DFT results

Calculations on the reaction AlCl2* → AlCl* + Cl* on Rh(211) with rev-vdW-DF2 yield an Al-Cl separation at the saddle point for the dissociating bond of 2.64 angstrom, a magnitude of the TS imaginary frequency with the slab atoms held fixed of 26 1/cm, a Bader charge on the adsorbate in the transition state (net) of 0.77 e and a zero-point energy contribution to the forward activation barrier of 0.00 eV.
Calculations on the reaction Al(CH3CH(CH2)CH3)2Cl* → Al(CH3CH(CH2)CH3)2* + Cl* on Al/Rh-terminated RhAl(110) with rev-vdW-DF2 yield an Al-Cl separation at the saddle point for the dissociating bond of 3.22 angstrom, a magnitude of the TS imaginary frequency with the slab atoms held fixed of 13 1/cm, a Bader charge on the adsorbate in the transition state (net) of -0.08 e and a zero-point energy contribution to the forward activation barrier of 0.02 eV.